First-principles data

At the r2SCAN level, Al2InYN4 (I-4, tetragonal) (+4.5% (001) biaxial strain, out-of-plane dimension fixed) shows a mean nearest-neighbour distance of 2.041 Å, a shortest Y–neighbor distance in the first coordination shell of 2.313 Å and a longest Y bond length in the first coordination shell of 2.313 Å.